First-principles data

RbCu5S3 (Pmma) was studied in HSE06, where its calculated direct band gap equals 1.17 eV.